At the transition-state theory on rev-vdW-DF2//r2SCAN+rVV10 level, the reaction [C4H9S]* + MoO2Cl2 → Cl* + [C4H9S]MoO2Cl* at a full inhibitor layer of butanethiol (bound by BuSH → C4H9S* + ½ H2; 6.1 per nm²) on bare W(110) slab (1.48 nm² cell, gas at 10 Pa) (remark: not checked against measurements; from a constrained structure, not a true saddle; the top may be a constrained point on the way into the layer; with estimated vibrations) shows a log10 of the rate constant of the reverse reaction in s⁻¹ at 400 °C of -6.4 and a log10 γ (γ = reaction probability per collision) at 400 °C of -20.3.
According to transition-state theory on rev-vdW-DF2//r2SCAN+rVV10, ZrCl4 adsorbed on a full inhibitor layer of (dimethylamino)trimethylsilane (bound by SiMe3(NMe2) + H* → SiC3H9* + C2H7N; 2.5 per nm²) on OH-terminated amorphous HfO2 (6.7 OH nm⁻²) (1.19 nm² cell, gas at 10 Pa) (remark: not checked against measurements; one patch of a glass that a learned potential made; with estimated vibrations) has a log10 of the equilibrium fractional coverage by the intact molecule at 250 °C, ignoring reactions of -7.4.
At the transition-state theory on r2SCAN+rVV10 level, the reaction Ru(cymene)(chd) → Ru(chd)* + cymene* (Ru(cymene)(chd) = (1,3-cyclohexadiene)(p-cymene)ruthenium) at a full inhibitor layer of acetylacetone (enol) (bound by Hacac → C5H7O2* + ½ H2; 3.4 per nm²) on clean TiN (100) facet (1.78 nm² cell, gas at 10 Pa) (remark: not checked against measurements; a structure isn't fully relaxed; a surface atom is drawn up, over an unknown barrier; from a constrained structure, not a true saddle; its electronic state is in doubt; the final products' energy is unknown; the top may be a constrained point on the way into the layer; with estimated vibrations) shows a lg(r_net / s⁻¹) per site, competing pathways excluded, T = 150 °C of -83.3, a lg(r_net / s⁻¹) per site, competing pathways excluded, T = 250 °C of -67.9 and a lg(r_net / s⁻¹) per site, competing pathways excluded, T = 350 °C of -57.4.
At the transition-state theory on rev-vdW-DF2//r2SCAN+rVV10 level, the reaction O-H* + Hf(NMe2)4 → O-Hf(NMe2)3* + HNMe2 (Hf(NMe2)4 = tetrakis(dimethylamido)hafnium) at a full inhibitor layer of (dimethylamino)dimethyl(octyl)silane (bound by SiMe2(nOct)(NMe2) + H* → SiC10H23* + C2H7N; 2.8 per nm²) on OH-terminated amorphous SiO2 (4.1 OH nm⁻²) (1.45 nm² cell, gas at 10 Pa) (remark: not checked against measurements; a higher saddle may lie on the way; an unconfirmed saddle; one patch of a glass that a learned potential made; the separated products may be too high; the slab has a lower form; with estimated vibrations) shows a lg(r_net / s⁻¹) per site, competing pathways excluded, T = 150 °C of -31.4, a lg(r_net / s⁻¹) per site, competing pathways excluded, T = 250 °C of -26.5 and a lg(r_net / s⁻¹) per site, competing pathways excluded, T = 350 °C of -23.1.
At the transition-state theory on r2SCAN+rVV10 level, the reaction [C5H5N]* + Ru(tmm)(CO)3 → [C5H5N]Ru(tmm)(CO)2* + CO (Ru(tmm)(CO)3 = tricarbonyl(trimethylenemethane)ruthenium) at a full inhibitor layer of pyridine (bound by pyridine → pyridine*; 1.9 per nm²), less one molecule per cell, on disordered RuO2 layer on Ru(0001), with 3.8 OH per nm² (a model of ruthenium's native oxide) (1.57 nm² cell, gas at 10 Pa) (remark: not checked against measurements; a product has no bond to the surface, and might desorb; from a constrained structure, not a true saddle; one patch of a glass that a learned potential made; other bonds change too; with estimated vibrations) shows a lg(r_net / s⁻¹) per site, competing pathways excluded, T = 150 °C of -23.3, a lg(r_net / s⁻¹) per site, competing pathways excluded, T = 250 °C of -18.1 and a lg(r_net / s⁻¹) per site, competing pathways excluded, T = 350 °C of -15.3.
According to transition-state theory on r2SCAN+rVV10, bis(cyclopentadienyl)ruthenium adsorbed on Si0.5Ge0.5(100)-(2×1), with one H on each dimer atom (1.22 nm² cell, gas at 10 Pa) (remark: not checked against measurements; one random arrangement of the alloy) has a log10 of the equilibrium fractional coverage by the intact molecule at 250 °C, ignoring reactions of -7.5.
At the transition-state theory on rev-vdW-DF2//r2SCAN+rVV10 (no better than guessing on published processes) level, the initial uptake of (2,4-dimethylpentadienyl)(ethylcyclopentadienyl)ruthenium with no inhibitor on pristine Pt(111) compared to a-SiO2 with a surface OH density of 4.1 per nm² (precursor at 10 Pa) (remark: this method missed its lab check on sticking probabilities; first steps on ideal surfaces, not a film's selectivity; one patch of a glass that a learned potential made; the slab has a lower form; this approach missed its lab check on selectivity; uptake on Pt(111) may be too high; uptake on SiO2 is rough) shows a log10 of the uptake rate ratio of Pt(111) to SiO2 at 250 °C of 8.1 and a log10 of the uptake rate ratio of Pt(111) to SiO2 at 350 °C of 6.6.
At the transition-state theory on r2SCAN+rVV10 level, the reaction O-H* + MoCl5 → O-MoCl4* + HCl at a full inhibitor layer of (dimethylamino)trimethylsilane (bound by SiMe3(NMe2) + H* → SiC3H9* + C2H7N; 2.3 per nm²) on hydroxylated rutile SnO2 (110) slab with 4.7 terminal OH/nm² and 4.7 bridging OH/nm² (1.29 nm² cell, gas at 10 Pa) (remark: not checked against measurements; a higher saddle may lie on the way; from a constrained structure, not a true saddle; sensitive to the slab's thickness; with estimated vibrations) shows an activation energy for reaction out of the adsorbed state from the Arrhenius equation at 400 °C of 1.75 eV, a log10(A / s⁻¹) for the reaction from the adsorbed state at 400 °C of 12.1, a log10 of the surface reaction rate constant relative to the adsorbed state, k in s⁻¹, T = 400 °C of -1.0 and a log10 γ (γ = reaction probability per collision) at 400 °C of -15.7.